PET-OMAD-S (machine-learned potential) run on monoclinic Ga3AlP2Sb2 in No. 8, Sn dopant on a Sb site (next to 2 Al and 2 Ga), substituted fraction x = 1/8 finished: substitutional energy = 0.9 eV